First-principles data

Q: What does DFT-r2SCAN give for Ga at the Mo Σ3 (112) symmetric tilt GB with [11̄0] tilt axis (bcc) (substituting for Mo 1.4 Å from the boundary plane, one solute atom per 0.73 nm²) (remark: this method missed its lab check)?
A: The E_seg relative to a substitutional site in bulk Mo (negative if bound) is -0.18 eV.